Simulation summary

## Li9Ta11N16 (space group R-3m, rhombohedral)
r²SCAN results
net magnetization: 0.00 μB per atom

## Ba2SrMoO6 (space group P2_1/c, monoclinic)
r²SCAN results
net magnetization: 0.00 μB per atom